DFT results

The (100) surface of Zr2Co2Sn (Cmmm) (7.7 Å film) was studied in DFT (LDA), where its density of states within about 0.2 eV of the Fermi level equals 0.760 states/eV per atom.